Computed values

## adsorbed Ni monomer on Mo(110) stretched biaxially by 3%
r2SCAN+rVV10 results
shortest adatom–Mo bond length at the global-minimum site: 2.38 Å
height h at the preferred adsorption site, above the top atom of the clean surface: 1.66 Å
Bader charge at the lowest-energy site: -0.44 e
Hirshfeld spin moment (absolute value) of the adsorbed atom at its global-minimum adsorption site: 0.00 μB

## single adatom of H on a one-layer-thick MoTe2 sheet
r2SCAN+rVV10 results
remark: the program warned about an electronic state; may depend on the cell and k-mesh
shortest adatom–Mo bond length at the global-minimum site: 1.97 Å
height h at the preferred adsorption site, above the top atom of the clean surface: -1.80 Å
Bader charge at the lowest-energy site: -0.38 e
Hirshfeld spin moment (absolute value) of the adsorbed atom at its global-minimum adsorption site: 0.00 μB